the reaction TiCpCl2* → TiCl2* + (Cp)* on Al-terminated γ-TiAl(110); rev-vdW-DF2; Ti-C distance in the transition state (breaking bond): 3.68 Å; magnitude of the transition state's imaginary frequency (rigid slab): 14 cm-1; net Bader charge on the adsorbate in the transition state: -1.29 e; zero-point correction to the forward barrier: -0.07 eV